| crystal | space group | case | functional | remark | result |
|---|---|---|---|---|---|
| cubic CoSi | P2<sub>1</sub>3 | stoichiometric crystal | PBEsol + transition-state theory with r2SCAN vibrations | the same calculation in r2SCAN missed its lab check on diffusion in compounds; a lower path may exist | E<sub>a</sub>(D<sub>f</sub>.u., 300 °C) for net transport of whole formula units, non-tracer 4.28 eV; log10[D<sub>f</sub>.u. (cm² s⁻¹)] for net mass transport of complete formula units, not tracer diffusion, at 100 °C -58.2; log10[D<sub>f</sub>.u. (cm² s⁻¹)] for net mass transport of complete formula units, not tracer diffusion, at 300 °C -38.1; log10[D<sub>f</sub>.u. (cm² s⁻¹)] for net mass transport of complete formula units, not tracer diffusion, at 400 °C -32.5 |
| tetragonal Pt<sub>2</sub>Si | I4/mmm | stoichiometric crystal | PBEsol + transition-state theory with r2SCAN vibrations | the same calculation in r2SCAN missed its lab check on diffusion in compounds; a lower path may exist | E<sub>a</sub> of the formula-unit net-transport diffusivity (not tracer) at 300 °C, ⊥ c 3.52 eV; lg(D<sub>⊥c</sub>/(cm²/s)) for net, non-tracer transport of complete formula units, T = 100 °C -49.1; lg(D<sub>⊥c</sub>/(cm²/s)) for net, non-tracer transport of complete formula units, T = 300 °C -32.5; lg(D<sub>⊥c</sub>/(cm²/s)) for net, non-tracer transport of complete formula units, T = 400 °C -27.9 |
| orthorhombic CaSi | Cmcm | 0.2 at.% excess Si | RPBE + transition-state theory with r2SCAN vibrations | the same calculation in r2SCAN missed its lab check on diffusion in compounds; a lower path may exist | E<sub>a</sub>(D<sub>f</sub>.u., ∥ b, 300 °C) for net transport of whole formula units, non-tracer 1.37 eV; log10 of the mass-transport (not tracer) diffusion coefficient of whole formula units in cm²/s at 100 °C along the b axis -22.1; log10 of the mass-transport (not tracer) diffusion coefficient of whole formula units in cm²/s at 300 °C along the b axis -15.6; log10 of the mass-transport (not tracer) diffusion coefficient of whole formula units in cm²/s at 400 °C along the b axis -13.8 |
| TiSi | Pnma | 0.2 at.% excess Ti | PBEsol + transition-state theory with r2SCAN vibrations | the same calculation in r2SCAN missed its lab check on diffusion in compounds; leaves out a mechanism that could be faster; a lower path may exist | diffusion activation energy Q in the a direction at 300 °C for net transport of entire formula units (not tracer diffusion) 3.56 eV; log10[D<sub>f</sub>.u. (cm² s⁻¹)] for net mass transport, not tracer diffusion, at 100 °C, ∥ a -50.2; log10[D<sub>f</sub>.u. (cm² s⁻¹)] for net mass transport, not tracer diffusion, at 300 °C, ∥ a -33.4; log10[D<sub>f</sub>.u. (cm² s⁻¹)] for net mass transport, not tracer diffusion, at 400 °C, ∥ a -28.8 |